Computed values

Al1 Ga1 O3 [R3c], -2% equibiaxial strain in (0001); PBE+D3; me* 0.34 m0
4H-gallium selenide; r²SCAN; me* 0.14 m0; vs experiment: GaSe (hexagonal, P63/mmc): electron mass 1.6 m_e (along c)
WMoSe2Te2 [P-6m2]; TASK; me* 0.44 m0
Ge1 Hf1 La2 O7 [Cm], at 5 GPa; GGA-PBE; me* 0.72 m0
Bi1 Li1 Se6 Zr2 [Pmm2], at 0.5 GPa; GGA-PBEsol (remark: doubtful); me* 0.57 m0
Rb2Mg8YLuSb8 [C2/m]; GGA-PBEsol (remark: doubtful: the gap is so narrow that the bands may be inverted); me* 0.27 m0
ZrGeSi2O8 [C2/m], +1.6% biaxial strain in the (001) plane; GGA-PBEsol (remark: doubtful); me* 0.90 m0
ordered Mg0.2Zn0.8O [R3m]; GGA-PBE; me* 0.17 m0
sulvanite-type copper tantalum selenide [P-43m], ε_[111] = +1.6%, uniaxial; r2SCAN+D3(BJ); me* 1.05 m0
B2 Mg1 O6 Ti1 [R-3]; GGA-PBE (remark: doubtful); me* 4.31 m0
silica [C2/c], -0.8% equibiaxial strain in (010); GGA-PBE; me* 0.54 m0; vs experiment: SiO2 (amorphous): electron mass 0.5 m_e (film, tunnelling effective mass, thermally grown thin oxide, Fowler-Nordheim tunnelling)
2H-lead iodide; PBEsol+D3(BJ); me* 0.28 m0
Ce2 Hf1 O6 [Immm], ε_[100] = +2%, uniaxial; GGA-PBEsol (remark: doubtful); me* 5.90 m0
PbSnHf2O6 [P4/mmm]; GGA-PBEsol (remark: doubtful); me* 0.25 m0
Al1 In1 O3 [Imma]; GGA-PBEsol; me* 0.28 m0
Cd4SeTe3 [R3m]; TPSS; me* 0.08 m0